MACE-MPA-0 (machine-learned potential) gives a neutral vacancy on the barium sublattice (VBa) in ordered BaMg1.5Zn0.5 (R-3m, No. 166) (supercell size: 24 atoms, reference: pure elements) a formation enthalpy of 1.22 eV.